Calculated properties

Formula & Space group & System & Functional & Remark & Result & lab value \\
\hline
NaTl2CrCl6 & P-3m1 & (10-10) surface, 11.9 Å film & r2SCAN+rVV10 & - & largest single-site spin moment (m$_{max}$) 2.800 Bohr magnetons & - \\
UPdIn & P$\bar{6}$2m, hexagonal & - & DFT-PBEsol & - & cell length a 7.163 Å; lattice parameter c 4.223 Å; density 12.19 g cm⁻³; mean nearest-neighbour (NN) spacing 2.835 Å; average distance from Pd to its 9 nearest neighbors 2.896 Å & a = 7.421 Å (Fe2P type) \\
Ag$_{5}$Cu$_{2}$ & R$\bar{3}$m, rhombohedral & - & PET-OMat-S (machine-learned potential) & - & elastic modulus C$_{44}$ 22.30 GPa; ν$_{H}$ 0.377; longitudinal wave velocity of the polycrystalline aggregate 3.670 km s⁻¹; polycrystalline transverse sound velocity 1.629 km s⁻¹; θ$_{D}$ from elastic constants 216.2 K & - \\
Zr$_{3}$RhGa$_{5}$ & P$\bar{6}$2m, hexagonal & (10$\bar{1}$0) slab, 22.9 Å thin film & HISS & - & work function φ 3.64 eV & - \\
MgScAu2 & P63/mmc & (11-20) surface, 11.3 Å film & DFT-HSE06 & - & calculated band gap E$_{g}$ 0.00 eV & - \\
LiAuP$_{2}$ & Cc, monoclinic & V$_\text{P}^{×}$ (4-fold site), supercell size: 32 atoms, reference: pure elements & PET-MAD-S 1.6 (machine-learned potential) & - & E$_{form}$ 1.79 eV & - \\
CuFeSb & P4/nmm, tetragonal & (100) slab, 9.6 Å thin film & DFT-PBEsol & - & work function φ 4.57 eV & - \\
Mn$_{2}$CoO$_{6}$ & C2/m, monoclinic & - & DFT-HSE06 & not the ground state; doubtful: it includes the strain energy of another functional's geometry & ΔE$_{f}$ -1.33 eV/atom & - \\
SrAs & P$\bar{6}$m2, hexagonal & (11$\bar{2}$0) slab, 14.4 Å thin film & DFT-HSE06 & doubtful: this k-mesh is coarse for a metal & E$_{vac}$ − E$_{CBM}$ 2.33 eV & - \\
YH$_{2}$Cl & P6/mmm, hexagonal & - & DFT-r2SCAN & - & average volume per atom 16.8 Å³/atom & - \\
Cs$_{2}$Li$_{3}$Br$_{5}$ & C2/m, monoclinic & - & DFT-HSE06 & - & calculated band gap E$_{g}$ 5.57 eV & - \\
GaAlSb2 & C222 & neutral Sb vacancy (site 2 of 2), 24-atom cell & DFT (LDA) & - & calculated occupied-unoccupied gap 0.000 eV & - \\
Cu$_{2}$InAlSSe$_{3}$ & P1, triclinic & - & DFT-r2SCAN & - & cell length a 5.623 Å; b-axis lattice constant 5.625 Å; lattice parameter c 6.854 Å & - \\
LiAgC$_{2}$ & P$\bar{6}$m2, hexagonal & (11$\bar{2}$0) slab, 5.6 Å thin film & DFT (LDA) & - & E$_{vac}$ − E$_{CBM}$ 4.31 eV & - \\
scheelite dysprosium orthovanadate & - & - & DFT-HSE06 & - & largest single-site spin moment (m$_{max}$) 4.915 Bohr magnetons & DyVO4 (phase not stated): ordered moment 8.6 μB (for Dy, 1.5 K, neutron diffraction) \\
K2TaSnO6 & Fm-3m & Sb substituting for Sn, 1 in 4 & r2SCAN+D3(BJ)+SOC & doubtful: it includes the strain energy of another functional's geometry & ΔE$_{sub}$ -1.21 eV & - \\